DFT results

With rev-vdW-DF2, we obtain for Bi1 F1 S1 [P3m1] a formation energy from the elements of -1.34 eV per atom.